Calculated properties

| crystal | system | functional | remark | result |
|---|---|---|---|---|
| otherwise hydrogen-covered silicon (110) face | band of the symmetric Ge-H stretch of GeH3 bonded to Ge (2 modes per cell) at the reacting site after the step Ge2H6(g) → GeH3* + GeH3* (at two bonded surface atoms (bare Ge and bare Ge)), computational cell 1.3 nm² in area | PBEsol | the product may have lower forms | intensity-weighted mean harmonic frequency 2050 1/cm |
| c-BN | B self-interstitial (B$_{i}$), total spin moment of 0 μB in the +1 charge state and 1 μB in the 0 charge state, with a metastable structure in the +1 charge state | DD-r2SCAN | - | transition level ε(+/0) measured from the VBM 3.10 eV; transition level ε(+/0) measured down from the CBM 3.58 eV |
| corundum (Al$_{2}$O$_{3}$) | Cl–N defect pair (Cl$_{O}$–N$_{O}$), ground-state structure at each charge state q | HSE06 | not checked against measurements | minimum principal component of the elastic dipole tensor for q = 0 (positive = expansive) 14.5 eV; P$_{2}$ (q = 0), elastic dipole tensor eigenvalue with P$_{1}$ ≤ P$_{2}$ ≤ P$_{3}$ (positive for expansion) 22.8 eV; P$_{1}$ in the 0 charge state (elastic dipole principal values ordered P$_{1}$ ≥ P$_{2}$ ≥ P$_{3}$, positive for dilatation of the crystal) 29.6 eV |
| non-attaching electron-impact ion-pair formation CoCl$_{2}$(thf) → CoCl$_{2}$⁻ + THF⁺ in the gas phase | thf: tetrahydrofuran | PBE0-D3(BJ)//ωB97X-D3(BJ) | not checked against measurements | 0 K thermochemical limit for the reaction 7.62 eV |
| amorphous Ga-Zn oxide (Ga:Zn = 1:1) | O atom (neighbours Ga at 1.83 Å (which has 4 O), Zn at 1.93 Å (4 O), Ga at 2.04 Å (5 O)), defect-free, quenched sample 7, 1 eV broadening, energy scale calibrated to ZnO's measured peak | r2SCAN with a full core hole | such values missed their lab check; a learned potential made the glass | O K-edge absorption onset at a cross section of 0.25 Mb 532.22 eV; centroid energy of the O K-edge absorption spectrum between 528 and 548 eV 538.71 eV; oxygen K-edge absorption peak energy (1st of 2 peaks) 534.1 eV; energy of the 2nd of 2 maxima in the oxygen K-edge X-ray absorption spectrum 541.1 eV |
| pristine wurtzite ZnO(10$\bar{1}$0) | N atom (in C2H6N; bonded to 2 C, and to 2 Zn of the surface) of the adsorbed product of the step Sn(NMe2)4 → Sn(NMe2)3* + NMe2*, at a coverage of 0.75/nm² | HSE06 ΔSCF on r2SCAN+rVV10 geometries | its lab check passed, but had no case like this; the product may have lower forms | binding energy E$_{b}$ of the nitrogen 1s level with respect to the vacuum level of the surface without adsorbates (calibrated to one measured line) 403.01 eV |
| polar orthorhombic (Pca21) Hf0.5Zr0.5O2 with Zn on 3.12% of the cation sites and compensating vacancies on 1.56% of the O sites | clamped to the polar phase's (111) plane at -2% biaxial strain, in its own lowest orientation, one quasi-random Zr16Hf15ZnO63 cell | r2SCAN+rVV10 | not checked against measurements | calculated energy gap (counting any defect levels) 3.96 eV |
| gas-phase insertion MoCp2Cl2 + SiCl2 → Mo(SiCl3)Cp2Cl | - | PBE0-D3(BJ)//ωB97X-D3(BJ) | the same calculation in ωB97M-V missed its lab check on activation energies; spin-contaminated | enthalpy of activation at 298 K (singlet pathway, from separated reactants) -17.4 kJ/mol |
| amorphous SiO$_{2}$ surface with OSiMe3 and OH densities of 2.1 and 2.1 nm⁻², respectively | C atom (in C4H13HfO4; bonded to 3 H and O; C-O 1.40 Å; one of 3 alike) of reacted Hf(OMe)4 (turned into C4H13HfO4 (with H from the slab, on O)), at a coverage of 0.69/nm² | r2SCAN+rVV10 | one small patch, and a learned potential made the glass; the surface is metastable, as it has a lower form; other products may be lower | d$_{min}$(C–H) 1.09 Å; largest bonded C–H distance 1.10 Å; z − z(top heavy atom of the adsorbate-free surface) -1.5 Å |
| amorphous indium gallium zinc oxide with an atomic ratio of In:Ga:Zn = 1:4:1 | In atom (bonded to 5 O; 3.41 Å from the defect) at interstitial H (charge -1; as a hydroxyl; nearest metals Ga at 2.4 Å, In at 2.7 Å, Ga at 3.0 Å, Ga at 3.3 Å and Ga at 3.4 Å) | HSE06 on r2SCAN geometries | such values missed their lab check, which had only other elements; a learned potential made the glass; metals trap two of the electrons, and in HSE06 such forms are almost never as stable as charge +1; includes a lasting rearrangement of the glass | ¹¹⁵In NQCC (C_Q) 171 MHz |
| gaseous ZrPh(OMe)3 | name: trimethoxo(phenyl)zirconium | PBE0-D3(BJ)//ωB97X-D3(BJ) | not checked against measurements; the ion is at best metastable | adiabatic electron affinity (AEA) -0.08 eV; vertical electron detachment energy of the anion 0.85 eV |
| glassy InGaZnO$_{4}$ | reaction In-O + HBr → In-Br + H-O of one molecule with one In-O bond, at one 2.19 Å bond picked for a low transition state, with the attacked In bonded to 6 O, and the leaving O to 1 Zn and 3 In at angles of 93°, 98° and 128° to the bond, in the product | r2SCAN+rVV10 | a learned potential made the glass; other bonds change too; the molecule falls apart with no barrier; the attacked bond doesn't fully break | internuclear distance r between the attacked indium and the leaving oxygen 2.54 Å; interatomic distance from the attacked In center to the Br of the reacting molecule 2.93 Å; separation of the migrating hydrogen from the molecule-derived bromine 2.74 Å; distance between the leaving-group oxygen and the transferring hydrogen 0.98 Å |
| β-SiC | substitutional Au on the Si site (Au$_{Si}$), 3C polytype, charge +2, spin 1/2, about C3v symmetry, nucleus: C with 4 Si at 1.87 to 1.89 Å, 2.93 Å from the atom with the most spin, mean of 3 alike | DD-PBE0 on HSE06 geometries | - | isotropic ¹³C hyperfine coupling constant 10.1 MHz; dipolar part of the ¹³C hyperfine interaction, (A∥ − A$_{iso}$)/2 4.17 MHz; Voronoi spin population of the atom 0.037 electrons |
| protolytic elimination of HCl from NiCl$_{2}$ + HBr to form NiBrCl in the gas phase | - | CCSD(T)//ωB97X-D3(BJ) | the same calculation in ωB97M-V missed its lab check on transition metals' reaction enthalpies | reaction enthalpy ΔH$_{r}$ (298 K) -13.5 kJ/mol |
| reaction MoH2Cp2(g) + 6 O3(g) → Mo(s) + 8 CO2(g) + 2 CO(g) + 6 H2(g) | - | RPBE//rev-vdW-DF2 | this method missed its lab check, putting depositions too far uphill | reaction energy from total electronic energies -42.91 eV; Gibbs free energy of reaction at 200 °C and 1 bar partial pressure of each gas -49.29 eV; Gibbs free energy of reaction at 300 °C and 1 bar partial pressure of each gas -50.47 eV; Gibbs free energy of reaction at 400 °C and 1 bar partial pressure of each gas -51.66 eV |
| glassy Al$_{3}$O$_{3}$N | reaction Al-O + HBr → Al-Br + H-O of one molecule with one Al-O bond, at one 1.76 Å bond picked as typical, with the attacked Al bonded to 2 O and 2 N, and the leaving O to 3 Al at angles of 93° and 137° to the bond, at the transition state | r2SCAN+rVV10 | a learned potential made the glass; other bonds change too; the attacked bond doesn't fully break | Bader atomic charge Q of the attacked aluminum centre 2.43 e; Bader charge on the leaving O atom -1.61 e; net Bader charge on the reacting molecule's Br -0.41 e; Bader effective charge of the H atom that undergoes transfer 0.28 e |